At the HSE06 level, samarium disilicate (P2₁/c) (remark: 4f levels left out) shows a calculated band gap of 6.50 eV.
According to HSE06, FrIBr₆ (C2/m) has a calculated band gap of 1.85 eV.